Computed values

With DFT-PBEsol, we obtain for Cs2SnCl2I2 [I4/mmm] (remark: doubtful) a one-third of the trace of the high-frequency dielectric tensor of 4.869 and an orientationally averaged refractive index in the long-wavelength limit of 2.207.

Calculations on HfRh2Co [P4/mmm] with DFT-PBEsol yield a bulk modulus K of 227 GPa.